Computed values

Formula; Symmetry; Case; Method; Calculated difference between the lowest direct and fundamental band gaps (E_dir − Eg) [eV]; Conduction-band density of states mass md* on the n-type side [mₑ]
In6PtGe2O9; Fm-3m; donors: 10, acceptors: 10, bias: 0.3, permittivity: 8.38; HSE06 with spin-orbit coupling; 0.08; 0.78
ilmenite NaBiO3; R-3; donors: 10, acceptors: 10, bias: 0.3; r2SCAN with spin-orbit coupling; 0.13; 0.43